formula & symmetry & method & remark & result \\
\hline
GaAlSb2 & R3m & the study of doping limits (r²SCAN, against HSE06's band edges) & - & n-type doping limit below the conduction band minimum -0.36 eV; E$_F$ − E$_V$ at the p-type doping limit -0.70 eV \\
Hf$_4$C$_3$(31-1) surface & C2/m & r²SCAN & on (31−1), O next to Hf, H to C & r2SCAN final-state (FS) energy of H$_2$O split into neighbouring adsorbates -1.90 eV \\